DFT results

PBEsol predicts that Hf2O6SnSr (P4/mmm) (at 2 GPa) has a volume strain εV of -1.093 %.
MACE-MPA-0 (machine-learned potential) gives MoTaW (Fmm2) (-1.5% biaxial strain in the (001) plane) a V/N of 16 Å³ per atom.
vdW-DF-cx predicts that SnGe2Te3 (Immm) has a formation energy from the elements of -0.2 eV per atom.
HSE06@PBE predicts that K4P2Zn (R-3m) (+1% biaxial strain in the (0001) plane, other dimensions held) has a theoretical min. direct gap of 1.709 eV.
HSE06@PBE predicts that O8SiSn3 (Cmmm) has a theoretical min. direct gap of 2.739 eV.
WC predicts that a two-dimensional structure of Bi2SeTe2 has a mh* (harmonic average over directions) of 0.491 m₀.
GW (G₀W₀@PBE) gives β-NaS (P63/mmc) (+0.5% biaxial strain in the (0001) plane) a theoretical min. direct gap of 2.983 eV.
optB88-vdW gives GaInN3Sc (Imm2) (-1.2% biaxial strain in the (001) plane) a theoretical min. direct gap of 1.345 eV.